Simulation summary

| crystal | symmetry | functional | result |
|---|---|---|---|
| InSbSe | Pm | r2SCAN+rVV10 | nearest neighbours (In–Se) 2.63 Å; nearest neighbours (In–Sb) 2.81 Å |
| BiHgO2Cl | P21/m | r2SCAN+rVV10 | nearest neighbours (Bi–O) 2.12 Å; nearest neighbours (Hg–O) 2.29 Å; nearest neighbours (Hg–Cl) 2.51 Å |
| Gd3NbO7 | C2221 | r2SCAN | nearest neighbours (Nb–O) 1.92 Å; nearest neighbours (Gd–O) 2.24 Å |
| rutile magnesium fluoride | P4$_{2}$/mnm | r2SCAN | nearest neighbours (Mg–F) 1.98 Å |
| CaSr$_{2}$O$_{3}$ | P-3m1 | r2SCAN | nearest neighbours (Ca–O) 2.46 Å; nearest neighbours (Sr–O) 2.55 Å |
| stannite Cu2ZnSiTe4 | I-42m | r2SCAN+rVV10 | nearest neighbours (Cu–Te) 2.54 Å; nearest neighbours (Si–Te) 2.55 Å; nearest neighbours (Zn–Te) 2.66 Å |
| cubic silicon diphosphide | - | r2SCAN | nearest neighbours (P–P) 2.15 Å; nearest neighbours (Si–P) 2.41 Å |
| GaHg$_{2}$CuTe$_{4}$ | I-4 | r2SCAN+rVV10 | nearest neighbours (Cu–Te) 2.55 Å; nearest neighbours (Ga–Te) 2.64 Å; nearest neighbours (Hg–Te) 2.82 Å |
| IrLu$_{6}$O$_{12}$ | R-3 | r2SCAN | nearest neighbours (Ir–O) 1.94 Å; nearest neighbours (Lu–O) 2.14 Å |
| AgCdAlTe3 | Cm | r2SCAN+rVV10 | nearest neighbours (Al–Te) 2.57 Å; nearest neighbours (Ag–Te) 2.75 Å; nearest neighbours (Cd–Te) 2.79 Å |
| MgAu2F12 | P-4m2 | r2SCAN+rVV10 | nearest neighbours (Au–F) 1.89 Å; nearest neighbours (Mg–F) 2.30 Å |
| GaCuSr$_{2}$ | R3m | r2SCAN+rVV10 | nearest neighbours (Cu–Ga) 2.52 Å; nearest neighbours (Sr–Cu) 3.23 Å; nearest neighbours (Sr–Ga) 3.23 Å |